Crystal; Space group; Case; Method; Calculated band gap [eV]; expt.
L12 TiAl3; Pm-3m; +4.5% shear strain between [110] and [001]; HSEsol; 0.00; unstrained TiAl3 (phase not stated): band gap 0 eV (metallic, no gap)
Al₃N₂P; Imm2; -; revM06; 2.00; -